DFT results

IrPt3 [P4/nmm], (100) surface, 8.2 Å film
functional: PBEsol
average nearest-neighbour interatomic distance: 2.642 Å
distance between the top and bottom atomic planes of the slab: 6.664 Å
smallest interatomic separation: 2.583 Å

PbSn2Te3(100) surface [Immm], d_slab = 6.7 Å
functional: r²SCAN
average nearest-neighbour interatomic distance: 3.119 Å
distance between the top and bottom atomic planes of the slab: 4.428 Å
smallest interatomic separation: 3.087 Å

MgCd2Hg2S5 [Imm2], (100) surface, 4.1 Å film
functional: r²SCAN
average nearest-neighbour interatomic distance: 2.438 Å
distance between the top and bottom atomic planes of the slab: 3.865 Å
smallest interatomic separation: 2.365 Å

TaCo4Al5 [P4/mmm], (101) surface, 5.6 Å film
functional: r²SCAN
average nearest-neighbour interatomic distance: 2.389 Å
distance between the top and bottom atomic planes of the slab: 5.424 Å
smallest interatomic separation: 2.342 Å

niobium hemicarbide (Nb2C) [P-3m1], (11-20) slab, d_slab = 4.7 Å
functional: r²SCAN
average nearest-neighbour interatomic distance: 2.095 Å
distance between the top and bottom atomic planes of the slab: 2.950 Å
smallest interatomic separation: 2.062 Å

Ag2PdF4, (010) thin film, film thickness ~9 Å, plane indexed on the ordered lattice, Br replacing the outermost F atoms
functional: PBEsol
average nearest-neighbour interatomic distance: 2.146 Å
thickness between the outermost atoms: 9.100 Å
nearest-neighbour distance from a substitution site to the rest of the slab: 2.405 Å

La3RuIn(10-10) surface [P6_3/mmc], d_slab = 19.5 Å
functional: r²SCAN
average nearest-neighbour interatomic distance: 2.941 Å
distance between the top and bottom atomic planes of the slab: 17.84 Å
smallest interatomic separation: 2.667 Å

NbMoSe4 [C2/m], sheet, 1 layer
functional: r2SCAN+D3(BJ)
average nearest-neighbour interatomic distance: 2.548 Å
thickness between the outermost atoms: 3.362 Å
a: 3.394 Å
b lattice parameter: 5.878 Å

ZrCuAl(10-10) surface [P-62m], d_slab = 11.3 Å
functional: r²SCAN
average nearest-neighbour interatomic distance: 2.562 Å
distance between the top and bottom atomic planes of the slab: 10.00 Å
smallest interatomic separation: 2.495 Å

Ba4Zn2In(11-20) surface [R-3m], d_slab = 8.6 Å
functional: r²SCAN
average nearest-neighbour interatomic distance: 3.423 Å
distance between the top and bottom atomic planes of the slab: 5.950 Å
smallest interatomic separation: 3.264 Å

NbW4(110) surface [C2/m], d_slab = 4.2 Å
functional: r²SCAN
average nearest-neighbour interatomic distance: 2.499 Å
distance between the top and bottom atomic planes of the slab: 2.974 Å
smallest interatomic separation: 2.440 Å

RhSbS(001) surface [P2_13], d_slab = 9.0 Å
functional: HSE06
average nearest-neighbour interatomic distance: 2.385 Å
distance between the top and bottom atomic planes of the slab: 7.491 Å
smallest interatomic separation: 2.251 Å

NbRu3Ge2(110) surface [P4/mmm], d_slab = 10.6 Å
functional: r²SCAN
average nearest-neighbour interatomic distance: 2.584 Å
distance between the top and bottom atomic planes of the slab: 9.015 Å
smallest interatomic separation: 2.494 Å

Ca4BiTe2I(100) surface [I4/mmm], d_slab = 12.7 Å
functional: HSE06
average nearest-neighbour interatomic distance: 3.137 Å
distance between the top and bottom atomic planes of the slab: 10.03 Å
smallest interatomic separation: 3.067 Å

FePdP(100) surface [P4/nmm], d_slab = 9.0 Å
functional: r²SCAN
average nearest-neighbour interatomic distance: 2.265 Å
distance between the top and bottom atomic planes of the slab: 7.957 Å
smallest interatomic separation: 2.214 Å

BaCoSi(100) surface [P4/nmm], d_slab = 5.8 Å
functional: r²SCAN
average nearest-neighbour interatomic distance: 2.517 Å
distance between the top and bottom atomic planes of the slab: 5.151 Å
smallest interatomic separation: 2.213 Å

Sr2CdSb2 [Cmc21], (100) surface, 4.7 Å film
functional: HSE06
average nearest-neighbour interatomic distance: 2.973 Å
distance between the top and bottom atomic planes of the slab: 2.665 Å
smallest interatomic separation: 2.840 Å

Ti3Co2Al3(10-10) surface [P-62m], d_slab = 17.4 Å
functional: r²SCAN
average nearest-neighbour interatomic distance: 2.501 Å
distance between the top and bottom atomic planes of the slab: 16.21 Å
smallest interatomic separation: 2.316 Å

MnFe3Co(010) surface [Imm2], d_slab = 3.5 Å
functional: PBEsol
average nearest-neighbour interatomic distance: 2.381 Å
distance between the top and bottom atomic planes of the slab: 2.226 Å
smallest interatomic separation: 2.369 Å

Sc4AsSe4(001) surface [I4/m], d_slab = 5.4 Å
functional: r²SCAN
average nearest-neighbour interatomic distance: 2.649 Å
distance between the top and bottom atomic planes of the slab: 3.254 Å
smallest interatomic separation: 2.647 Å

Hf3Zr2S4Se6 [Cm], freestanding sheet, 2 layers thick
functional: HSE06+D3
average nearest-neighbour interatomic distance: 2.595 Å
thickness between the outermost atoms: 9.481 Å
mean interlayer distance: 6.268 Å

ScSeS(100) surface [P2_1], d_slab = 14.7 Å
functional: r²SCAN
average nearest-neighbour interatomic distance: 2.448 Å
distance between the top and bottom atomic planes of the slab: 13.82 Å
smallest interatomic separation: 2.379 Å

La2Ni3Ge(11-20) surface [P-6m2], d_slab = 6.1 Å
functional: r²SCAN
average nearest-neighbour interatomic distance: 2.537 Å
distance between the top and bottom atomic planes of the slab: 4.303 Å
smallest interatomic separation: 2.242 Å

PtPd3(100) surface [I4/mmm], d_slab = 3.9 Å
functional: r²SCAN
average nearest-neighbour interatomic distance: 2.668 Å
distance between the top and bottom atomic planes of the slab: 2.282 Å
smallest interatomic separation: 2.667 Å

Sr2CaGa2Ge2 [Immm], (010) surface, 9.2 Å film
functional: r²SCAN
average nearest-neighbour interatomic distance: 2.776 Å
distance between the top and bottom atomic planes of the slab: 7.378 Å
smallest interatomic separation: 2.439 Å

Ir2NiO6(101) surface [P4_2/mnm], d_slab = 8.0 Å
functional: PBEsol
average nearest-neighbour interatomic distance: 1.841 Å
distance between the top and bottom atomic planes of the slab: 9.404 Å
smallest interatomic separation: 1.691 Å

LaInOSe2(110) surface [Aem2], d_slab = 7.9 Å
functional: HSE06
average nearest-neighbour interatomic distance: 2.419 Å
distance between the top and bottom atomic planes of the slab: 7.515 Å
smallest interatomic separation: 2.168 Å

Zr2NbSi2(100) surface [P4/mbm], d_slab = 10.3 Å
functional: r²SCAN
average nearest-neighbour interatomic distance: 2.593 Å
distance between the top and bottom atomic planes of the slab: 8.988 Å
smallest interatomic separation: 2.425 Å

MgSc4AgZn2 [R-3m], (11-20) surface, 7.2 Å film
functional: r²SCAN
average nearest-neighbour interatomic distance: 2.861 Å
distance between the top and bottom atomic planes of the slab: 5.545 Å
smallest interatomic separation: 2.781 Å

Zr2MoCu [P4/mmm], (110) surface, 7.1 Å film
functional: r²SCAN
average nearest-neighbour interatomic distance: 2.777 Å
distance between the top and bottom atomic planes of the slab: 4.677 Å
smallest interatomic separation: 2.743 Å

Ir2RhAl8(001) surface [Immm], d_slab = 17.1 Å
functional: r²SCAN
average nearest-neighbour interatomic distance: 2.541 Å
distance between the top and bottom atomic planes of the slab: 15.33 Å
smallest interatomic separation: 2.418 Å

Al5AsSb4 [Imm2], (100) surface, 8.6 Å film
functional: HSE06
average nearest-neighbour interatomic distance: 2.571 Å
distance between the top and bottom atomic planes of the slab: 7.102 Å
smallest interatomic separation: 2.427 Å